With r²SCAN+rVV10, we obtain for an M-phase (P21/c) HfO2 (-111) film with 3 layers of metal ions and vacuum on both sides (with 4 H2O taken up on each face per 44 Å² cell) (remark: not checked against measurements) an avg. M–OH bond length (surface OH, bound to 2 cations) of 2.16 angstrom, an average Bader charge per surface OH group with 2 cation neighbors of -0.69 e, a mean Bader charge on H2O at the surface with no bonds to cations of -0.01 e, a mean metal–ligand bond length of surface H2O species attached to 1 metal centre of 2.31 angstrom and an avg. H2O Bader charge (at the surface, bound to 1 cation) of 0.01 e. Calculations on a free-standing (111) slab of polar orthorhombic (Pca21) Hf0.5Zr0.5O2 with 10 cation layers (polar axis c, Hf and Zr in alternate planes, with 4 H2O taken up on each face and 1 × (H⁺ taken off on the positive face and H⁺ added on the negative face) per 45 Å² cell) with r²SCAN+rVV10 (remark: not checked against measurements) yield a mean bond distance to the cations for 2-coordinate OH on the positively polarised face of 2.25 angstrom, an avg. Bader partial charge of OH (bound to 2 cations, positive polar surface) of -0.70 e, a mean bond distance to the cations for 3-coordinate OH on the positively polarised face of 2.29 angstrom, an avg. Bader partial charge of OH (bound to 3 cations, positive polar surface) of -0.69 e, a mean bond distance to the cation for 1-coordinate H2O on the positively polarised face of 2.38 angstrom and an average Bader charge of H2O coordinated to 1 cation on the positively polarized surface of 0.00 e.